Relaxed structures from a DFT study of Be on Ga's site at the Sb core of the 90° Shockley partial in GaSb (F-43m)

They can include metastable forms and reference structures, such as a clean host or a free molecule. Learned potentials proposed many of the starting structures, and made any amorphous part.

The defect in the dipole's cell (BeGa287Sb288), relaxed in r2SCAN:
576
Lattice="21.2393 -21.3152 0.0118 23.7565 21.3152 -0.032 0 0 17.3492" pbc="T T T"
Sb 22.114 -18.206 0.014
Ga 24.591 -17.308 0.012
Sb 24.484 -14.651 0.008
Sb 16.965 -14.642 0.013
Ga 19.474 -13.752 0.014
Ga 26.951 -13.717 0.002
Sb 11.88 -11.102 0.022
Sb 19.44 -11.088 0.01
Sb 26.919 -11.074 -0.001
Ga 21.949 -10.206 0.006
Sb 29.43 -7.559 -0.006
Sb 21.985 -7.544 0.007
Ga 24.494 -6.653 0.003
Ga 31.92 -6.688 0.017
Ga 9.307 -6.622 0.017
Ga 16.982 -6.647 0
Sb 9.215 -3.955 0.018
Sb 24.618 -3.992 0.002
Sb 31.973 -4.041 0.024
Ga 4.148 -3.103 0.018
Ga 19.658 -3.108 -0.001
Ga 27.13 -3.093 -0.001
Sb 20.015 -0.459 -0.001
Ga 1.223 0.45 0.034
Sb 22.86 3.104 -0.005
Sb 38.327 3.06 0.024
Sb 15.521 3.233 -0.002
Ga 25.386 4.008 -0.004
Ga 40.824 4.011 -0.005
Ga 17.999 4.055 -0.001
Sb 33.101 6.582 0.031
Sb 18.069 6.688 0.004
Sb 25.505 6.667 -0.003
Ga 28.029 7.544 0.003
Ga 35.623 7.514 0.003
Ga 20.554 7.564 -0.004
Sb 13.124 10.183 -0.018
Sb 20.576 10.212 0.001
Sb 28.066 10.21 -0.002
Ga 15.609 11.049 0.024
Ga 23.064 11.108 -0.008
Ga 30.585 11.094 0.012
Sb 23.023 13.766 -0.01
Sb 30.558 13.767 -0.005
Ga 18.051 14.577 -0.015
Ga 25.516 14.656 -0.012
Sb 25.407 17.315 -0.019
Ga 20.396 18.183 -0.015
Sb 3.767 -0.446 0.098
Ga 8.597 0.431 0.079
Ga 33.099 3.882 0.119
Sb 15.58 13.685 0.068
Ga 34.463 -3.198 0.198
Ga 14.952 0.672 0.336
Sb 34.89 -0.624 0.807
Ga 12.661 0.66 1.337
Sb 37.588 -0.656 1.918
Sb 13.23 -3.86 2.003
Sb 11.878 3.152 2.023
Sb 30.626 -11.097 2.144
Ga 13.174 -6.551 2.095
Ga 15.86 -3.046 2.141
Sb 31.279 -0.457 2.131
Sb 23.735 -0.443 2.148
Ga 26.288 0.458 2.089
Ga 42.503 0.469 2.142
Sb 26.646 3.105 2.15
Ga 7.03 4.056 2.121
Ga 14.29 4.145 2.132
Ga 9.416 7.59 2.098
Ga 24.118 18.194 2.148
Sb 18.378 -18.194 2.18
Ga 20.869 -17.294 2.183
Sb 20.746 -14.64 2.177
Sb 28.186 -14.62 2.152
Ga 15.637 -13.81 2.18
Ga 23.24 -13.753 2.173
Sb 15.645 -11.116 2.172
Sb 23.201 -11.096 2.17
Ga 33.126 -10.283 2.158
Ga 10.624 -10.166 2.194
Ga 18.168 -10.213 2.18
Ga 25.691 -10.195 2.171
Sb 33.113 -7.659 2.163
Sb 10.636 -7.466 2.18
Sb 18.211 -7.537 2.186
Sb 25.724 -7.542 2.168
Ga 20.739 -6.659 2.177
Ga 28.22 -6.654 2.16
Sb 5.455 -3.968 2.195
Sb 20.869 -3.994 2.183
Sb 28.332 -3.997 2.161
Ga 37.985 -3.267 2.166
Ga 23.397 -3.093 2.166
Ga 30.82 -3.088 2.187
Ga 7.965 -3.023 2.23
Sb 16.414 -0.429 2.242
Ga 18.908 0.447 2.201
Ga 5.079 0.457 2.249
Sb 4.592 3.102 2.17
Sb 19.153 3.103 2.171
Ga 36.84 3.815 2.173
Ga 21.65 4 2.167
Ga 29.222 3.959 2.158
Sb 36.873 6.539 2.157
Sb 29.301 6.637 2.161
Sb 21.767 6.657 2.166
Sb 14.352 6.756 2.168
Ga 31.847 7.499 2.205
Ga 16.848 7.561 2.174
Ga 24.267 7.56 2.165
Sb 16.853 10.194 2.189
Sb 24.307 10.221 2.165
Sb 31.87 10.196 2.178
Ga 19.332 11.087 2.17
Ga 26.813 11.114 2.164
Sb 19.289 13.734 2.169
Sb 26.788 13.779 2.16
Ga 21.763 14.637 2.161
Ga 29.298 14.68 2.167
Sb 21.649 17.29 2.151
Sb 23.768 20.853 2.158
Ga 35.585 -6.801 2.274
Sb 34.257 2.833 2.293
Sb 35.543 -4.176 2.375
Sb 7.67 -0.359 2.414
Be 33.566 0.417 2.587
Sb 12.671 -0.379 3.87
Ga 12.078 -2.975 4.226
Sb 41.217 -0.463 4.248
Ga 29.913 0.431 4.194
Ga 38.636 0.443 4.186
Ga 10.674 4.105 4.222
Sb 16.962 -14.655 4.342
Sb 24.477 -14.653 4.343
Ga 19.472 -13.763 4.343
Ga 26.957 -13.764 4.336
Sb 19.444 -11.101 4.341
Sb 26.907 -11.117 4.334
Ga 14.39 -10.163 4.328
Ga 21.952 -10.215 4.338
Ga 29.389 -10.245 4.318
Sb 21.991 -7.555 4.337
Sb 29.387 -7.613 4.327
Sb 14.411 -7.467 4.302
Ga 31.886 -6.832 4.329
Ga 24.494 -6.653 4.333
Sb 31.895 -4.218 4.317
Sb 24.619 -3.997 4.328
Ga 19.624 -3.085 4.347
Ga 27.125 -3.101 4.319
Sb 27.413 -0.45 4.288
Ga 1.243 0.459 4.329
Sb 15.44 3.101 4.277
Sb 22.875 3.105 4.332
Sb 38.298 3.089 4.306
Sb 8.203 3.226 4.323
Ga 17.927 3.984 4.333
Ga 25.403 4.003 4.32
Ga 40.82 3.998 4.304
Sb 18.038 6.639 4.341
Sb 10.654 6.734 4.252
Sb 25.521 6.67 4.327
Ga 20.528 7.531 4.333
Ga 35.625 7.499 4.329
Ga 13.129 7.6 4.335
Ga 28.046 7.558 4.324
Sb 13.117 10.223 4.339
Sb 20.562 10.185 4.333
Sb 28.091 10.233 4.327
Ga 23.049 11.092 4.334
Ga 30.615 11.141 4.336
Sb 23.011 13.75 4.33
Sb 30.622 13.831 4.328
Ga 18.05 14.599 4.345
Ga 25.503 14.641 4.326
Sb 25.384 17.299 4.319
Ga 20.402 18.201 4.314
Sb 22.122 -18.202 4.35
Ga 24.599 -17.303 4.351
Sb 11.882 -11.113 4.354
Ga 16.957 -6.609 4.351
Ga 9.39 -6.501 4.357
Sb 39.209 -4.069 4.357
Sb 17.049 -3.935 4.362
Sb 9.413 -3.789 4.359
Ga 4.115 -3.117 4.352
Sb 3.753 -0.457 4.352
Sb 19.996 -0.438 4.421
Ga 15.156 0.429 4.391
Ga 22.548 0.453 4.356
Sb 30.446 3.054 4.353
Ga 33.079 3.864 4.424
Sb 33.097 6.569 4.396
Ga 15.619 11.037 4.366
Sb 15.598 13.664 4.404
Ga 34.29 -3.224 4.537
Ga 8.786 0.658 4.685
Sb 33.803 -0.616 4.904
Ga 11.07 0.648 5.691
Sb 31.193 -0.658 6.229
Sb 37.659 -0.505 6.429
Ga 42.484 0.455 6.419
Sb 11.821 3.138 6.371
Ga 9.427 7.577 6.44
Sb 18.349 -18.205 6.511
Ga 20.847 -17.308 6.516
Sb 20.734 -14.65 6.516
Sb 28.185 -14.611 6.52
Ga 23.23 -13.767 6.514
Ga 15.695 -13.749 6.509
Sb 15.671 -11.075 6.494
Sb 23.188 -11.109 6.511
Sb 30.63 -11.101 6.484
Ga 10.624 -10.173 6.521
Ga 18.192 -10.198 6.507
Ga 25.679 -10.215 6.5
Ga 33.117 -10.246 6.519
Sb 25.702 -7.565 6.503
Sb 33.109 -7.62 6.526
Sb 10.635 -7.474 6.522
Sb 18.231 -7.534 6.502
Ga 20.755 -6.657 6.504
Ga 28.196 -6.699 6.497
Ga 13.17 -6.555 6.492
Sb 28.27 -4.055 6.496
Sb 5.429 -4.002 6.51
Sb 20.885 -3.998 6.499
Sb 13.219 -3.862 6.48
Ga 30.763 -3.254 6.466
Ga 37.956 -3.167 6.507
Ga 23.413 -3.098 6.499
Ga 7.926 -3.049 6.507
Sb 23.769 -0.451 6.509
Ga 26.284 0.474 6.481
Sb 4.591 3.116 6.51
Sb 19.13 3.092 6.506
Sb 26.627 3.12 6.5
Ga 14.307 4.004 6.462
Ga 21.642 3.986 6.496
Ga 29.18 3.999 6.485
Ga 37.027 3.973 6.521
Ga 7.041 4.068 6.519
Sb 21.761 6.649 6.501
Sb 36.944 6.646 6.498
Sb 14.331 6.654 6.484
Sb 29.287 6.665 6.503
Ga 16.818 7.526 6.51
Ga 24.265 7.545 6.495
Ga 31.828 7.53 6.531
Sb 16.842 10.168 6.532
Sb 24.304 10.207 6.499
Sb 31.864 10.216 6.512
Ga 19.326 11.059 6.502
Ga 26.81 11.095 6.496
Sb 19.296 13.706 6.499
Sb 26.777 13.759 6.493
Ga 21.761 14.643 6.496
Ga 29.284 14.652 6.491
Sb 21.651 17.302 6.487
Ga 24.124 18.206 6.488
Sb 23.794 20.869 6.465
Ga 35.593 -6.785 6.575
Sb 35.555 -4.156 6.636
Ga 15.813 -3.007 6.553
Sb 7.334 -0.433 6.613
Ga 4.853 0.454 6.558
Ga 18.68 0.45 6.58
Sb 34.512 3.044 6.625
Sb 16.077 -0.347 6.736
Ga 35.2 0.448 6.88
Sb 11.068 -0.412 8.204
Ga 30.168 0.442 8.517
Ga 38.893 0.434 8.548
Sb 14.446 -7.516 8.639
Ga 11.716 -3.006 8.552
Sb 27.571 -0.454 8.589
Sb 41.378 -0.467 8.627
Sb 30.48 3.089 8.631
Ga 10.688 4.086 8.557
Sb 10.646 6.714 8.608
Ga 13.132 7.556 8.648
Sb 22.112 -18.206 8.687
Ga 24.59 -17.309 8.686
Sb 24.483 -14.651 8.682
Sb 16.968 -14.639 8.684
Ga 19.477 -13.75 8.687
Ga 26.951 -13.717 8.676
Sb 11.882 -11.1 8.695
Sb 19.442 -11.087 8.683
Sb 26.918 -11.075 8.673
Ga 14.404 -10.195 8.667
Ga 21.951 -10.205 8.679
Ga 29.411 -10.206 8.653
Sb 29.427 -7.561 8.667
Sb 21.986 -7.543 8.68
Ga 24.494 -6.653 8.674
Ga 31.919 -6.697 8.688
Ga 9.307 -6.622 8.691
Ga 16.984 -6.646 8.674
Sb 39.201 -4.1 8.653
Sb 9.215 -3.955 8.693
Sb 17.108 -3.984 8.668
Sb 24.619 -3.992 8.673
Sb 31.966 -4.048 8.685
Ga 4.147 -3.103 8.693
Ga 19.66 -3.107 8.673
Ga 27.132 -3.094 8.662
Sb 20.018 -0.459 8.673
Ga 1.222 0.45 8.71
Ga 22.535 0.455 8.652
Sb 8.266 3.11 8.658
Sb 22.861 3.104 8.67
Sb 38.343 3.061 8.678
Sb 15.521 3.233 8.673
Ga 33.083 3.902 8.735
Ga 25.387 4.008 8.667
Ga 40.837 4.015 8.665
Ga 17.999 4.056 8.674
Sb 33.1 6.598 8.696
Sb 18.069 6.689 8.679
Sb 25.506 6.667 8.671
Ga 28.03 7.544 8.674
Ga 35.628 7.518 8.666
Ga 20.554 7.565 8.671
Sb 13.123 10.184 8.656
Sb 20.576 10.212 8.676
Sb 28.067 10.21 8.672
Ga 15.608 11.053 8.698
Ga 23.064 11.108 8.667
Ga 30.586 11.091 8.684
Sb 15.578 13.689 8.737
Sb 23.023 13.766 8.665
Sb 30.559 13.765 8.669
Ga 18.052 14.575 8.659
Ga 25.516 14.656 8.663
Sb 25.406 17.315 8.656
Ga 20.397 18.183 8.658
Sb 3.766 -0.446 8.774
Ga 8.597 0.431 8.754
Ga 34.466 -3.258 8.861
Ga 14.953 0.672 9.011
Sb 34.974 -0.677 9.345
Ga 12.661 0.661 10.012
Sb 37.61 -0.656 10.587
Sb 13.231 -3.86 10.678
Sb 11.878 3.152 10.698
Sb 28.186 -14.621 10.827
Ga 23.239 -13.755 10.848
Sb 15.649 -11.107 10.846
Sb 23.198 -11.099 10.845
Sb 30.625 -11.097 10.818
Ga 33.126 -10.284 10.833
Ga 25.688 -10.202 10.845
Sb 33.112 -7.658 10.838
Sb 25.716 -7.549 10.843
Ga 28.211 -6.67 10.834
Ga 13.175 -6.551 10.769
Sb 28.307 -4.014 10.835
Ga 37.997 -3.269 10.841
Ga 23.399 -3.093 10.839
Ga 15.861 -3.046 10.816
Sb 31.109 -0.497 10.791
Sb 23.738 -0.443 10.821
Ga 26.292 0.458 10.759
Ga 42.5 0.47 10.818
Sb 4.59 3.102 10.845
Sb 19.153 3.103 10.845
Sb 26.644 3.106 10.824
Ga 36.929 3.854 10.843
Ga 21.651 3.999 10.842
Ga 29.218 3.961 10.832
Ga 7.029 4.055 10.795
Ga 14.29 4.145 10.806
Sb 29.3 6.639 10.835
Sb 36.882 6.566 10.831
Sb 21.768 6.656 10.84
Sb 14.352 6.757 10.843
Ga 9.416 7.59 10.772
Ga 16.848 7.563 10.848
Ga 24.267 7.559 10.84
Sb 24.307 10.221 10.839
Ga 19.331 11.087 10.845
Ga 26.814 11.113 10.839
Sb 19.288 13.734 10.844
Sb 26.789 13.778 10.835
Ga 21.763 14.637 10.835
Ga 29.299 14.678 10.842
Sb 21.648 17.29 10.825
Ga 24.118 18.194 10.823
Sb 23.766 20.853 10.835
Sb 18.38 -18.193 10.855
Ga 20.87 -17.294 10.858
Sb 20.746 -14.641 10.852
Ga 15.652 -13.798 10.855
Ga 10.624 -10.167 10.868
Ga 18.173 -10.208 10.854
Sb 10.636 -7.467 10.855
Sb 18.213 -7.534 10.86
Ga 20.741 -6.657 10.851
Sb 5.455 -3.969 10.87
Sb 20.87 -3.993 10.856
Ga 30.803 -3.154 10.86
Ga 7.965 -3.023 10.904
Sb 16.416 -0.43 10.916
Ga 18.91 0.446 10.874
Ga 5.078 0.457 10.924
Ga 31.846 7.498 10.88
Sb 16.852 10.197 10.863
Sb 31.871 10.196 10.853
Ga 35.587 -6.81 10.951
Sb 34.287 3.005 10.968
Sb 35.554 -4.181 11.053
Sb 7.67 -0.359 11.088
Ga 33.557 0.434 11.29
Sb 12.671 -0.379 12.544
Ga 12.079 -2.976 12.9
Sb 41.21 -0.465 12.924
Ga 29.879 0.444 12.916
Ga 38.626 0.446 12.884
Ga 10.674 4.105 12.897
Sb 10.654 6.735 12.927
Sb 22.12 -18.203 13.026
Ga 24.598 -17.304 13.026
Sb 16.963 -14.654 13.019
Sb 24.476 -14.654 13.018
Ga 19.474 -13.763 13.019
Ga 26.956 -13.766 13.011
Sb 11.882 -11.111 13.03
Sb 19.444 -11.1 13.016
Sb 26.904 -11.12 13.009
Ga 14.392 -10.161 13.005
Ga 21.952 -10.215 13.014
Ga 29.387 -10.25 12.994
Sb 21.989 -7.555 13.012
Sb 29.382 -7.618 13.003
Sb 14.412 -7.466 12.978
Ga 31.882 -6.844 13.008
Ga 24.492 -6.656 13.009
Ga 16.958 -6.609 13.027
Ga 9.39 -6.502 13.032
Sb 31.882 -4.229 13.008
Sb 39.21 -4.069 13.037
Sb 24.614 -3.999 13.005
Sb 17.05 -3.935 13.036
Sb 9.413 -3.789 13.033
Ga 4.115 -3.118 13.026
Ga 19.625 -3.085 13.022
Ga 27.12 -3.107 13.002
Sb 3.752 -0.457 13.027
Sb 27.389 -0.452 12.974
Ga 1.241 0.459 13.005
Ga 22.551 0.452 13.032
Sb 15.44 3.101 12.951
Sb 22.875 3.105 13.006
Sb 30.44 3.061 13.033
Sb 38.31 3.093 13
Sb 8.203 3.226 12.998
Ga 17.927 3.984 13.007
Ga 25.404 4.003 12.998
Ga 40.832 4 12.984
Sb 18.038 6.639 13.014
Sb 25.521 6.669 13.002
Ga 20.528 7.531 13.007
Ga 35.628 7.502 13.013
Ga 13.128 7.6 13.01
Ga 28.046 7.557 13.002
Sb 13.117 10.223 13.015
Sb 20.562 10.185 13.007
Sb 28.092 10.232 13.002
Ga 15.618 11.037 13.042
Ga 23.049 11.092 13.008
Ga 30.616 11.138 13.014
Sb 23.011 13.75 13.004
Sb 30.623 13.83 13.003
Ga 18.05 14.598 13.021
Ga 25.503 14.641 13.001
Sb 25.384 17.299 12.994
Ga 20.403 18.201 12.989
Sb 19.998 -0.438 13.096
Ga 15.157 0.429 13.065
Sb 33.093 6.585 13.083
Sb 15.597 13.665 13.086
Ga 34.29 -3.28 13.224
Ga 33.066 3.886 13.153
Ga 8.786 0.659 13.36
Sb 33.803 -0.689 13.759
Ga 11.071 0.648 14.365
Sb 31.15 -0.666 14.944
Sb 11.821 3.138 15.045
Sb 37.641 -0.507 15.121
Ga 42.478 0.454 15.098
Ga 14.307 4.003 15.136
Ga 9.427 7.576 15.116
Sb 23.79 20.869 15.14
Sb 18.348 -18.206 15.193
Ga 20.847 -17.31 15.194
Sb 20.733 -14.652 15.193
Sb 28.185 -14.611 15.195
Ga 23.229 -13.768 15.189
Ga 15.694 -13.749 15.187
Sb 15.671 -11.076 15.17
Sb 23.187 -11.11 15.186
Sb 30.63 -11.102 15.161
Ga 10.624 -10.173 15.199
Ga 18.191 -10.199 15.183
Ga 25.677 -10.218 15.176
Ga 33.117 -10.247 15.195
Sb 25.698 -7.568 15.18
Sb 33.108 -7.622 15.206
Sb 10.635 -7.474 15.197
Sb 18.23 -7.535 15.177
Ga 20.754 -6.657 15.18
Ga 28.191 -6.706 15.175
Ga 13.17 -6.555 15.167
Sb 28.258 -4.063 15.179
Sb 5.429 -4.002 15.184
Sb 20.883 -3.998 15.175
Sb 13.219 -3.862 15.155
Ga 30.75 -3.269 15.161
Ga 37.956 -3.167 15.187
Ga 23.411 -3.099 15.177
Ga 7.926 -3.05 15.181
Ga 15.813 -3.007 15.228
Sb 23.765 -0.451 15.19
Ga 4.854 0.454 15.232
Ga 26.279 0.475 15.175
Sb 4.592 3.116 15.185
Sb 19.129 3.092 15.18
Sb 26.626 3.12 15.178
Ga 21.641 3.986 15.171
Ga 29.18 3.997 15.18
Ga 37.026 3.973 15.21
Ga 7.041 4.068 15.194
Sb 21.761 6.648 15.175
Sb 36.943 6.646 15.182
Sb 14.331 6.653 15.158
Sb 29.286 6.663 15.181
Ga 16.818 7.525 15.184
Ga 24.265 7.545 15.171
Ga 31.826 7.531 15.225
Sb 16.842 10.167 15.207
Sb 24.304 10.207 15.173
Sb 31.863 10.217 15.192
Ga 19.326 11.059 15.177
Ga 26.81 11.094 15.171
Sb 19.296 13.706 15.174
Sb 26.777 13.759 15.167
Ga 21.761 14.643 15.17
Ga 29.284 14.652 15.166
Sb 21.651 17.303 15.163
Ga 24.124 18.206 15.162
Ga 35.592 -6.787 15.26
Sb 35.557 -4.157 15.34
Sb 7.334 -0.433 15.287
Ga 18.681 0.45 15.254
Sb 34.511 3.042 15.328
Sb 16.077 -0.347 15.41
Ga 35.212 0.459 15.697
Sb 11.068 -0.412 16.878
Ga 11.717 -3.006 17.227
Ga 38.882 0.434 17.236
Ga 10.688 4.086 17.232
Ga 14.402 -10.197 17.344
Ga 29.411 -10.204 17.329
Sb 14.445 -7.517 17.314
Sb 39.201 -4.099 17.333
Sb 17.107 -3.984 17.343
Sb 27.576 -0.456 17.276
Sb 41.37 -0.468 17.305
Ga 30.175 0.429 17.271
Ga 22.53 0.456 17.331
Sb 8.267 3.11 17.333
Sb 30.487 3.08 17.313
Sb 10.646 6.714 17.283
Ga 13.133 7.555 17.322
